Computed values

monoclinic CdSe₂O₅ (C2/c, no. 15), (001) surface, 10.4 Å film | DFT-PBEsol | ionization energy 6.62 eV